First-principles data

Formula	Space group	Theory	Intraband plasma frequency [eV]	Square root of the mean-square Fermi velocity [×10⁵ m/s]	Resistivity–mean free path product (ρλ) [×10⁻¹⁶ Ω m²]	Lowest Drude plasma frequency [eV]	Highest plasma frequency ω_p in any direction [eV]	Product of resistivity and electron mean free path along the most favourable axis [×10⁻¹⁶ Ω m²]
monoclinic Nb2W3Mo6	C2/m, No. 12	DFT (r2SCAN)	6.83	7.78	8.68	6.38	7.21	7.49